First-principles data

According to hybrid DFT (HSE06), Zn<sub>2</sub>SiO<sub>4</sub> phase IV (remark: without LO-TO splitting) has a highest phonon wavenumber at q = 0 (without LO–TO splitting) of 985 cm⁻¹.